{"compound": "MoTe", "space_group": "#12", "method": "r2SCAN+rVV10", "density [g/cm³]": 7.05, "energy above competing phases [meV/atom]": 3, "cohesive energy [eV/atom]": 4.50, "states at Fermi level [per eV per atom]": 0.35}
{"compound": "In2TeS5", "space_group": "#2", "method": "r2SCAN+rVV10", "density [g/cm³]": 4.48, "energy above competing phases [meV/atom]": 25, "cohesive energy [eV/atom]": 3.36}